When wolframite-type scandium tantalate is calculated with SevenNet-0 (machine-learned potential), the formation enthalpy is -3.2 eV per atom.